ωB97M-V//PBE0-D3(BJ) gives the gas-phase reaction GeMe3(NHiPr) → GeHMe3 + HN=CMe2 (remark: not checked against measurements) a reaction enthalpy at 298 K of 87.2 kJ/mol, a Gibbs energy of reaction at 298 K and 1 bar of 38 kJ/mol, a Gibbs energy of reaction at 500 K and 1 bar of 2 kJ/mol and a Gibbs energy of reaction at 700 K and 1 bar of -33 kJ/mol.
ωB97M-V//PBE0-D3(BJ) in PySCF gives the gas-phase reaction Ir(CH2CHCHCH2)Cp → Ir(CH2CHCHCH)Cp + H (remark: not checked against measurements) a reaction enthalpy at 298 K of 416.1 kJ/mol.
ωB97M-V//ωB97X-D3(BJ) predicts that the gas-phase conversion of RhH(CO)4 to RhCl(CO)4 via protonolysis by HCl with release of H2 (remark: this method missed its lab check on transition metals' reaction enthalpies) has a reaction enthalpy at 298 K of 6.1 kJ/mol, a Gibbs energy of reaction at 100 °C and 1 bar of 13.9 kJ/mol, a Gibbs energy of reaction at 200 °C and 1 bar of 15.9 kJ/mol, a Gibbs energy of reaction at 300 °C and 1 bar of 17.7 kJ/mol and a Gibbs energy of reaction at 400 °C and 1 bar of 19.4 kJ/mol.
PW6B95-D3(BJ)//ωB97X-D3(BJ) predicts that the gas-phase protolysis Co(tmeda)Cl2 + CH3OH → Co(tmeda)(CH3O)Cl + HCl (tmeda: tetramethylethylenediamine) (remark: the same calculation in ωB97M-V missed its lab check on transition metals' reaction enthalpies) has a reaction enthalpy at 298 K of 95.6 kJ/mol.